DFT results

1. KCl: PBE mean electronic dielectric constant ε∞ 2.290, directionally averaged long-wavelength refractive index 1.513, linear birefringence (e-ray index minus o-ray index) 0.000; vs experiment: electronic permittivity = 2.19, refractive index = 1.49 (at 1064 nm)
2. tetragonal KAg2PS4 (No. 121), at 6 GPa: PBEsol (remark: doubtful) mean electronic dielectric constant ε∞ 6.942, directionally averaged long-wavelength refractive index 2.635
3. orthorhombic HfSn3O8 (No. 21): r²SCAN+D3(BJ)-ATM mean electronic dielectric constant ε∞ 3.758, directionally averaged long-wavelength refractive index 1.939
4. tetragonal ordered Sn0.5Ge0.5O2 (No. 109), +3% biaxial strain in the (001) plane: PBEsol (remark: doubtful) mean electronic dielectric constant ε∞ 4.750, directionally averaged long-wavelength refractive index 2.179
5. 4H-ZnS, started as P63mc: PBEsol mean electronic dielectric constant ε∞ 6.056, directionally averaged long-wavelength refractive index 2.461, linear birefringence (e-ray index minus o-ray index) 0.010; vs experiment: ZnS (cubic, F-43m): electronic permittivity = 5.13, refractive index = 2.36 (polycrystal, at 600 nm, CVD, hot isostatically pressed, multispectral grade); ZnS (wurtzite, P63mc): size of the birefringence = 0.004 (single crystal, at 1400 nm)
6. cubic Na2VNbO6 (No. 225): PBEsol (remark: doubtful) mean electronic dielectric constant ε∞ 9.753, directionally averaged long-wavelength refractive index 3.123
7. GaN: LDA mean electronic dielectric constant ε∞ 5.796, directionally averaged long-wavelength refractive index 2.408; vs experiment: electronic permittivity = 5.2, refractive index = 2.33
8. monoclinic Sc3InAl2N6 (No. 8), -0.75% biaxial strain in the (001) plane: PBEsol (remark: doubtful) mean electronic dielectric constant ε∞ 8.558, directionally averaged long-wavelength refractive index 2.925
9. AlN, +3% biaxial strain in the (0001) plane, other dimensions held: PBEsol mean electronic dielectric constant ε∞ 4.692; vs experiment: unstrained AlN (P63mc): electronic permittivity = 4.6
10. rock-salt CaS (Fm-3m): PBE mean electronic dielectric constant ε∞ 4.988, directionally averaged long-wavelength refractive index 2.233, linear birefringence (e-ray index minus o-ray index) 0.000
11. β-Ge3N4 (P63/m), started as P63: r²SCAN mean electronic dielectric constant ε∞ 4.806
12. monoclinic LiPSe2 (No. 9), on the lattice of LiAsSe2: PBE (remark: doubtful) mean electronic dielectric constant ε∞ 8.442, directionally averaged long-wavelength refractive index 2.906
13. trigonal YGaN2 (No. 156), +2.4% biaxial strain in the (0001) plane, other dimensions held: r²SCAN (remark: doubtful) mean electronic dielectric constant ε∞ 6.824
14. 2D layered Cs3Sb2I9, +1.6% biaxial strain in the (0001) plane: PBE mean electronic dielectric constant ε∞ 5.001, directionally averaged long-wavelength refractive index 2.236
15. α-CsCl (No. 221), +1.5% biaxial strain in the (001) plane, other dimensions held: LDA mean electronic dielectric constant ε∞ 3.106; vs experiment: unstrained CsCl (Pm-3m): electronic permittivity = 2.62 (optical frequencies)
16. alpha-quartz BeF2 (P3121), +2.25% shear strain between [11-20] and [0001]: PBEsol mean electronic dielectric constant ε∞ 1.784, directionally averaged long-wavelength refractive index 1.335; vs experiment: unstrained BeF2 (amorphous): refractive index = 1.275 (at 589 nm)
17. alpha-AlF3 (R-3c), +3% biaxial strain in the (0001) plane: PBEsol mean electronic dielectric constant ε∞ 1.927, directionally averaged long-wavelength refractive index 1.388, linear birefringence (e-ray index minus o-ray index) -0.004, lowest optical phonon frequency at Γ (imaginary shown as negative) 24.03 cm^-1; vs experiment: unstrained AlF3 (R-3c): refractive index = 1.38 (average index)
18. tetragonal NaZnP (No. 129): PBEsol (remark: doubtful) mean electronic dielectric constant ε∞ 9.541
19. orthorhombic TiSiO4 (No. 65): PBEsol (remark: doubtful) mean electronic dielectric constant ε∞ 5.744, directionally averaged long-wavelength refractive index 2.397
20. monoclinic Mg2CdZn3O6 (No. 8), -2.25% uniaxial strain along [001], other dimensions held: r²SCAN+D3(BJ) mean electronic dielectric constant ε∞ 3.856, directionally averaged long-wavelength refractive index 1.964
21. BAlN2 (P3m1): PBE mean electronic dielectric constant ε∞ 4.891, directionally averaged long-wavelength refractive index 2.212, linear birefringence (e-ray index minus o-ray index) 0.001
22. tetragonal ordered Sn0.2Si0.8C (No. 119), +3.6% shear strain between [100] and [001]: PBE (remark: doubtful) mean electronic dielectric constant ε∞ 7.631, directionally averaged long-wavelength refractive index 2.763
23. InAlN2 (P3m1), +1.5% uniaxial strain along [0001], other dimensions held: PBEsol (remark: doubtful) mean electronic dielectric constant ε∞ 6.682
24. cubic Ga2Ge2O7 (No. 227): PBE (remark: doubtful) mean electronic dielectric constant ε∞ 5.178, directionally averaged long-wavelength refractive index 2.276
25. rhombohedral Al2O3 (No. 148), +2% uniaxial strain along [0001], other dimensions held: r²SCAN mean electronic dielectric constant ε∞ 2.972, directionally averaged long-wavelength refractive index 1.724, linear birefringence (e-ray index minus o-ray index) -0.032; vs experiment: unstrained Al2O3 (corundum, R-3c): size of the birefringence = 0.008 (ruby and sapphire varieties); unstrained Al2O3 (phase not stated): electronic permittivity = 3.1; unstrained Al2O3 (sapphire, R-3c): refractive index = 1.76 (birefringent)
26. rhombohedral Hf3Sn3N8 (No. 146): PBEsol (remark: doubtful) mean electronic dielectric constant ε∞ 6.695, directionally averaged long-wavelength refractive index 2.587
27. Sn3PtS7Se (R3m), +1% uniaxial strain along [0001], other dimensions held: r²SCAN (remark: doubtful) mean electronic dielectric constant ε∞ 7.279, directionally averaged long-wavelength refractive index 2.698
28. tetragonal Zr2N2O (No. 139): PBEsol mean electronic dielectric constant ε∞ 5.934, directionally averaged long-wavelength refractive index 2.436
29. monoclinic Cs2AuCuO2 (No. 12): PBEsol (remark: doubtful) mean electronic dielectric constant ε∞ 4.390, directionally averaged long-wavelength refractive index 2.095
30. rock-salt NaBr: AM05 mean electronic dielectric constant ε∞ 2.837, directionally averaged long-wavelength refractive index 1.684, linear birefringence (e-ray index minus o-ray index) 0.000; vs experiment: electronic permittivity = 2.62 (NaCl type), refractive index = 1.6412 (B1, at 589 nm)
31. CsCl-type RbCl, +1% biaxial strain in the (110) plane, other dimensions held: PBE mean electronic dielectric constant ε∞ 2.671; vs experiment: unstrained RbCl (Fm-3m): electronic permittivity = 2.18 (298 K)
32. MgZnO2 (R3m), +1.5% biaxial strain in the (0001) plane: LDA mean electronic dielectric constant ε∞ 3.968